First-principles data

| Compound | Space group | Theory | Fermi-level density of states g(E$_F$) in the presence of SOC [per eV per atom] |
|---|---|---|---|
| orthorhombic AgCuPtO$_4$ (silver copper platinum oxide) | Imma | r2SCAN+U | 0.31 |